When Li2PtGa2 (R-3m) is calculated with r²SCAN+rVV10, the formation energy from the elements is -0.7 eV per atom. When KAc2SbTe5 (Pmm2) is calculated with r²SCAN+rVV10, the formation energy from the elements is -1.3 eV per atom. When NbIrAs (Pnma) is calculated with DFT-PBE, the formation energy from the elements is -0.4 eV per atom. When YMgNi (Cmcm) is calculated with DFT-r2SCAN, the formation energy from the elements is -0.3 eV per atom. We ran DFT-r2SCAN on BeSb2 (C2221) and found that its formation energy from the elements is 0.0 eV per atom. When Na2BeTiS4 (I-4) is calculated with DFT-r2SCAN, the formation energy from the elements is -1.3 eV per atom. We ran r²SCAN+rVV10 on niobium dioxyfluoride (Cc) and found that its formation energy from the elements is -3.1 eV per atom. We ran r²SCAN+rVV10 on KSn2SbTe4 (C2/m) and found that its formation energy from the elements is -0.4 eV per atom. We ran DFT-r2SCAN on V4Mo2ZnSn (Pmmm) and found that its formation energy from the elements is 0.0 eV per atom. We ran HSE06+D3 on Cd3IBr5 (P31m) and found that its formation energy from the elements is -0.9 eV per atom. When Rb2NbOCl5 (Pc) is calculated with DFT-r2SCAN, the formation energy from the elements is -2.1 eV per atom. We ran DFT-r2SCAN on YTi2O5F (Pmc21) and found that its formation energy from the elements is -3.5 eV per atom. We ran DFT-r2SCAN on Li4IrH3 (P-6m2) and found that its formation energy from the elements is -0.4 eV per atom. When RbIrSeS (P3m1) is calculated with DFT-r2SCAN, the formation energy from the elements is -0.8 eV per atom. We ran vdW-DF-cx on vacancy-ordered double perovskite Rb2TeCl6 (Fm-3m) and found that its formation energy from the elements is -1.5 eV per atom. In the lab, it shows a formation enthalpy of -1237 kJ/mol (single crystal, 298 K). We ran DFT-HSE06 on anti-Ruddlesden–Popper Ca4As2O (I4/mmm) and found that its formation energy from the elements is -1.8 eV per atom.